Simulation summary

## hexagonal InFeO3 (P63/mmc), at 9 GPa
DFT (PBEsol) results
remark: not the ground state
density of states within about 0.2 eV of the Fermi energy: 0.640 states/eV per atom
spin polarisation of the electronic states near the Fermi level: -84.63 %
maximum local spin moment: 2.255 μB

## HfWSSe₃ (#156)
hybrid DFT (HSE06) results
density of states within about 0.2 eV of the Fermi energy: 0.146 states/eV per atom